tetragonal NiPtCuAl [P4/nmm, tetragonal]; r2SCAN; volume: 12.6 Å³ per atom
hexagonal TlTaTe2 [P-6m2, hexagonal]; r2SCAN; magnetic moment: 0.00 μB per atom
K2ReH9 [P-62m]; r2SCAN; magnetic moment: 0.00 μB per atom
cubic La3Sn [Pm-3m, cubic]; r2SCAN; calculated band gap: 0.00 eV
AuSiAs [Pca21]; r2SCAN; calculated band gap: 0.00 eV
AgMo6Se8 Chevrel phase; r²SCAN+rVV10; volume: 20.4 Å³ per atom
ZrP3 [Pnma]; r2SCAN; volume: 16.8 Å³ per atom
γ-MoC [P-6m2, hexagonal]; r²SCANh; calculated band gap: 0.00 eV; vs experiment: MoC (NaCl type, Fm-3m): band gap = 0 eV (a metal, no gap)